Computed values

P bound to the Al vacancy in tetragonal Al3Ru2 (I4/mmm) (minimum-energy Al position, P coordination: 5 Ru + 5 Al) was studied in r²SCAN, where its shortest P-Ru distance equals 2.38 Å, its shortest P-Al distance equals 2.71 Å and its distance of P from the nearest ideal Al site (a vacated one) equals 0.05 Å.